First-principles data

According to DFT-r2SCAN, the (100) facet of La5RuTl2 in Pbam, orthorhombic has a surface energy per unit area of 0.7 J m⁻². At the DFT-r2SCAN level, the (110) surface of CsAuSn2 in Fd-3m shows a surface energy per unit area of 0.3 J m⁻². According to DFT-r2SCAN, the (001) facet of Cu3NbS4 in I-4, tetragonal (remark: may be polar) has a surface energy per unit area of 0.2 J m⁻². At the DFT-r2SCAN level, the (100) facet of Cs3PdPb4 in Pmmn, orthorhombic shows a surface energy per unit area of 0.2 J m⁻². According to DFT-r2SCAN, the (1-12) facet of Sr2Fe3RuSi4 in P1, triclinic has a surface energy per unit area of 1.2 J m⁻². At the DFT-r2SCAN level, the (100) facet of Y3CuTe5 in Cm, monoclinic shows a surface energy per unit area of 0.3 J m⁻². According to r²SCAN+rVV10, the (10-11) facet of TlSbS2 in R-3m, rhombohedral has a surface energy per unit area of 0.4 J m⁻². According to DFT-r2SCAN, the (100) facet of Nb4WMo2Bi in Pmmm, orthorhombic has a surface energy per unit area of 1.9 J m⁻². At the DFT-r2SCAN level, the (411) facet of Pb2Ni3O9 in I23, cubic shows a surface energy per unit area of 1.0 J m⁻². According to DFT-r2SCAN, the (101) facet of RaCN2 in I4/mcm, tetragonal has a surface energy per unit area of 0.6 J m⁻². According to r²SCAN+rVV10, the (031) facet of ScMo2Co3Ge3 in Imm2, orthorhombic (spin-restricted) (remark: may be polar) has a surface energy per unit area of 2.5 J m⁻². According to r²SCAN+rVV10, the (100) facet of CoZn2Sn in P42/mnm, tetragonal (spin-restricted) has a surface energy per unit area of 1.4 J m⁻².